| Crystal | Space group | Case | Method | Remark | Largest spin moment on one atom [μB] | Energy relative to the unstrained cell [meV/atom] | Mean in-plane stress, positive in tension [GPa] | measured |
|---|---|---|---|---|---|---|---|---|
| NiTiO3 | R32 | -1.5% biaxial strain in the (0001) plane | DFT-PBEsol | not the ground state | 1.484 | 4.497 | -4.720 | unstrained NiTiO3 (R-3): ordered moment 2.3 μB (for Ni, neutron diffraction) |